Computed values

In(NH₃)₂(H₂O)₄³⁺ (aq), singlet state, octahedral geometry; ωB97M-V/SMD//B3LYP-D4 with no outer waters; indium–ammonia Wiberg bond order 0.42; WBI_min(In–OH2) 0.29; WBI_max(In–OH₂) 0.30
In(NH₃)₅(H₂O)³⁺ (aq), singlet state, octahedral geometry; ωB97M-V/SMD//B3LYP-D4 with no outer waters; indium–ammonia Wiberg bond order 0.37; In–OH2 Wiberg bond index 0.25